Calculated properties

Calculations on the (11-20) surface of La2CoSi (R3m) (10.1 Å film) with MVS yield an electronic density of states near the Fermi level (within about 0.2 eV) of 0.802 states/eV per atom.